C (space group Fd-3m), Ir on C's site, charge -1, no free-carrier scattering, 1e20 defects/cm³ by r2SCAN + T-matrix and Boltzmann transport (remark: this method missed its lab check on dopants that give free carriers) => κph at 300 K for a 20 nm phonon-boundary scattering length 59.4 W/m·K, κph at 300 K for a 100 nm phonon-boundary scattering length 147 W/m·K, κph at 300 K for a 1000 nm phonon-boundary scattering length 240 W/m·K
sapphire (Al2O3), mercury-on-aluminum substitution, charge +1, spin 1, about C3 symmetry, nucleus: Al with 6 O at 1.82 to 1.97 Å, 2.9 Å from the atom with the most spin, mean of 3 alike by hybrid DFT (HSE06) => quadrupole coupling constant CQ(²⁷Al) -2.97 MHz, ηQ 0.22, atomic spin population (Voronoi partitioning) -0.004 electrons, s-projected spin magnetization within the atom's PAW sphere -0.001 electrons, l = 1 component of the spin population in the atom's PAW sphere -0.002 electrons, integrated d spin density inside the atomic PAW sphere -0.001 electrons
a 6-atom W cluster on bare β-Si3N4(0001), lowest form found, unreacted with the surface by rev-vdW-DF2 (remark: the same calculation in r2SCAN+rVV10 missed its lab check; the intact adatom is only metastable; rests on an intact structure that is metastable against reacting with the surface; the surface is metastable, as it has a lower form) => energy gain per atom on clustering of isolated adatoms (positive if clustering is favorable) -0.01 eV
a-InGaZnO4 cooled at a rate of 3 × 10¹² K/s, O atom (neighbours Ga at 1.84 Å (which has 4 O), In at 2.16 Å (4 O), In at 2.19 Å (6 O), In at 2.44 Å (6 O); 2.66 Å from the defect) at an O vacancy (charge +2; the missing O was bonded to 2 In, 1 Ga and 1 Zn; nearest metals Zn at 2.3 Å, Ga at 2.3 Å, In at 2.4 Å, In at 2.4 Å and Zn at 3.7 Å) by r2SCAN ΔSCF (remark: not checked against measurements; a learned potential made the glass; without the cell's charged background, about 0.2 eV higher per unit of positive charge) => O 1s core-level binding energy shift relative to the O average in the defect-free film 0.36 eV